compound, space group, theory, result
Al3 Au4 Ca2 Cu1, P4̄m2, r2SCAN, unscreened plasma energy of free electrons 5.43 eV; least unscreened plasma energy over polarisations 4.12 eV; lowest plasmon 8.61 eV; plasmonic quality −ε1/ε2 at 633 nm 1.2; sunlight absorbed by an opaque piece 26 %; daylight through a 10 nm film 33 %
Ta1 Te8 Zr3, R3̄m, r2SCAN+rVV10, unscreened plasma energy of free electrons 2.62 eV; least unscreened plasma energy over polarisations 0.96 eV; lowest plasmon 17.13 eV; sunlight absorbed by an opaque piece 59 %; daylight through a 10 nm film 63 %; width of hyperbolic range 0.30 eV
Mg1 Ru1 Sc1, Cmcm, r2SCAN, unscreened plasma energy of free electrons 4.32 eV; least unscreened plasma energy over polarisations 3.73 eV; lowest plasmon 11.33 eV; sunlight absorbed by an opaque piece 44 %; daylight through a 10 nm film 26 %; width of hyperbolic range 0.00 eV
Co1 Sn1 Th1, P6̄2m, r2SCAN, unscreened plasma energy of free electrons 2.12 eV; least unscreened plasma energy over polarisations 1.58 eV; lowest plasmon 14.99 eV; sunlight absorbed by an opaque piece 44 %; daylight through a 10 nm film 17 %; width of hyperbolic range 0.00 eV